{"compound": "InGaAsSb", "space_group": "R3m", "method": "TPSS", "remark": "doubtful: it includes the strain energy of another functional's geometry", "heat of formation [eV/atom]": -0.17}